Calculated properties

Q: What does LDA give for vanadium(III) fluoride in Pm-3m (spins up-down-up-down)?
A: The calculated electronic band gap is 0.00 eV.

Q: What does optB86b-vdW give for Ta5Cr2 in R-3m (-1.5% biaxial strain in the (0001) plane)?
A: The calculated electronic band gap is 0.00 eV.

Q: What does LDA give for SnBrI in Pnma (+1.5% biaxial strain in the (001) plane, other dimensions held)?
A: The calculated electronic band gap is 2.17 eV.

Task: estimate the LDA result for Pb3MgO in Pm-3m.
Answer: calculated electronic band gap 0.00 eV

Task: estimate the HSEsol result for BaTlO6I in P312.
Answer: calculated electronic band gap 3.28 eV

Q: What does PBEsol give for Rb2MnH4 in I4/mmm (remark: not the ground state)?
A: The calculated electronic band gap is 0.00 eV.

Q: What does SG4 give for Ca8Ir in Fm-3m?
A: The calculated electronic band gap is 0.00 eV.

Q: What does SOGGA give for VPd6Au2 in C2/m?
A: The calculated electronic band gap is 0.00 eV.

Q: What does PBEsol give for Li3N in P6/mmm (+2.4% biaxial strain in the (0001) plane, other dimensions held)?
A: The calculated electronic band gap is 1.01 eV.
As measured, unstrained Li3N (P6/mmm) has a band gap of 2.2 eV (300 K).

Task: estimate the PBEsol+DMFT result for Rh4Ni in R-3m.
Answer: calculated electronic band gap 0.00 eV

Q: What does PBEsol give for Cu8Ge in I4/mmm (at 20 GPa)?
A: The calculated electronic band gap is 0.00 eV.

Q: What does DD-RSH-CAM give for magnesium gallate in Cmce?
A: The calculated electronic band gap is 5.47 eV.

Q: What does PBEsol give for AlBN2 in P-4m2 (+3% biaxial strain in the (110) plane)?
A: The calculated electronic band gap is 2.24 eV.

Q: What does r2SCAN give for Ca2IrZnC in P4/mmm (at 5 GPa)?
A: The calculated electronic band gap is 0.00 eV.

Task: estimate the r2SCAN result for CaAsP2 in P-1.
Answer: calculated electronic band gap 0.67 eV

Task: estimate the HSE06 result for rutile tin dioxide in P42/mnm.
Answer: calculated electronic band gap 2.93 eV
In the lab, it shows a band gap of 3.5 eV (rutile).

Q: What does DD-PBE0 give for NaAgC2 in P42/mmc?
A: The calculated electronic band gap is 3.21 eV.

Task: estimate the HISS result for a 2D sheet of neptunium triiodide.
Answer: calculated electronic band gap 2.77 eV

Task: estimate the r2SCAN result for Ti2TaMoNi2 in P4mm.
Answer: calculated electronic band gap 0.00 eV

Task: estimate the HSE06 result for MgSc2Se2S2 in C2.
Answer: calculated electronic band gap 3.25 eV

Q: What does PBEsol give for RuCo3Pt2Ni2 in P-4m2 (at 4 GPa)?
A: The calculated electronic band gap is 0.00 eV.

Q: What does PBEsol give for Rh6SnPb in C2/m (Cmmm order)?
A: The calculated electronic band gap is 0.00 eV.

Q: What does r2SCAN give for In2Ga5N7 in R3m?
A: The calculated electronic band gap is 0.57 eV.

Q: What does r2SCAN+D3(BJ) give for CHN in I4mm?
A: The calculated electronic band gap is 7.08 eV.

Task: estimate the r2SCAN result for CdHg3Te4 in Amm2.
Answer: calculated electronic band gap 0.00 eV

Task: estimate the vdW-DF-cx result for Mg3IrO6 in R-3 (remark: doubtful: a missing or small moment may come from starting with too little spin, or none).
Answer: calculated electronic band gap 0.00 eV

Q: What does HSE06 give for Co4Ga in I4/m (-3.6% biaxial strain in the (001) plane, other dimensions held)?
A: The calculated electronic band gap is 0.00 eV.

Task: estimate the HSE06 result for Zr2CoZn in P4/mmm (on the lattice of Ti2CoZn).
Answer: calculated electronic band gap 0.00 eV

Q: What does r2SCAN give for silica in P21/c?
A: The calculated electronic band gap is 6.44 eV.
Experiment gives SiO2 (quartz, P3121) a band gap of 9.0 eV (approximate).

Task: estimate the optB88-vdW result for half-Heusler LiInSn.
Answer: calculated electronic band gap 0.00 eV

Task: estimate the HSE06 result for Cd3HgS2Te2 in Pm.
Answer: calculated electronic band gap 0.62 eV

Q: What does r2SCAN give for C14H10N4S4 in C2/m (-3.6% uniaxial strain along [001])?
A: The calculated electronic band gap is 0.00 eV.